## hydroxylated anatase TiO₂(001) at a terminal OH coverage of 4.7 nm⁻², Ti atom (in Cl2Ti; bonded to 2 Cl, and to 2 O of the surface) of the adsorbed product of the step O-H* + O-TiCl3* → (O)2TiCl2* + HCl (earlier: TiCl4 binds at O-H and loses Cl as HCl), coverage 0.78 per nm²
r2SCAN+rVV10 results
remark: the real surface's full reconstruction is left out; the product may have lower forms
titanium–chlorine bond length: 2.22 angstrom
interatomic distance of the Ti-O bond (adsorbate to substrate): 1.76 angstrom
height h above the top non-H atom of the adsorbate-free slab: 1.1 angstrom